Simulation summary

1T-TiS2 in P-3m1, Ag substituting for Ti, 1 in 9 by rVV10 -> electronic DOS in a window of about ±0.4 eV centered on the Fermi energy 0.341 states/eV per atom
Ti2CoNi3Al10 in Amm2, orthorhombic by r²SCAN -> electronic DOS in a window of about ±0.4 eV centered on the Fermi energy 0.346 states/eV per atom, ΔH_mix relative to TiNi2Al5 (I4/mmm) and TiCo2Al5 (I4/mmm) 0.207 meV per atom
MgHg2Zn2Te5 in R3m, rhombohedral, (11-20) surface, 4.5 Å film by AM05 -> calculated lowest direct bandgap 2.265 eV
Ti4InSbN2 in P-6m2, hexagonal, (11-20) surface, 4.7 Å film by MACE-MPA-0 (machine-learned potential) -> γ_surf 1.53 J m⁻²
HfPtS3Se in Pm, monoclinic, two-dimensional structure, 2 layers by HSE03 -> average electron effective mass 0.38 m_e
Ir3Cu2 in R-3m, (10-11) surface, 6.9 Å film by BEEF-vdW -> electron work function 5.22 eV
In2Ga3As4Sb in I-4m2, tetragonal by GGA-PBEsol -> calculated band gap 0.00 eV
TiNb4TaC6 in P1, triclinic, neutral missing C atom (next to 5 Nb and 1 Ta), 36-atom cell, from the pure elements by HSE (remark: doubtful: it includes the strain energy of another functional's geometry) -> defect formation enthalpy ΔH_f 0.06 eV
L12 Pt3Al by DFT-LDA -> electronic DOS in a window of about ±0.4 eV centered on the Fermi energy 0.606 states/eV per atom
SrMg5Y4 in P4/mmm, La substituting for Y (next to 8 Mg and 6 Y), 1 in 16 by r2SCAN+SOC -> electronic DOS in a window of about ±0.4 eV centered on the Fermi energy 0.936 states/eV per atom
Hf2As in P-62m, hexagonal, (10-10) surface, 12.5 Å film by GGA-PBEsol -> electronic DOS in a window of about ±0.2 eV centered on the Fermi energy 0.693 states/eV per atom
BaSrPtO3 in C2/m, monoclinic by HSE -> calculated band gap 2.12 eV
MgZnSi2O6 in C2/c, monoclinic, (110) surface, 12.9 Å film by r2SCAN+rVV10 -> calculated lowest direct bandgap 4.046 eV
Th3P4-type La3S4, Br replacing S, 1 in 16 by r2SCAN+SOC (remark: doubtful: the average over energy may be far from the value at the Fermi level itself, and can even change the other way) -> electronic DOS in a window of about ±0.4 eV centered on the Fermi energy 0.660 states/eV per atom
Mn2CrGeS6 in R3, neutral Li interstitial, 30-atom cell, from the pure elements by HSE (remark: doubtful: it includes the strain energy of another functional's geometry) -> defect formation enthalpy ΔH_f -2.22 eV
Pt2Co2SiGe in P4mm, Al substituting for Si, 1 in 4 by r2SCAN+rVV10 -> substitution energy E_sub 0.06 eV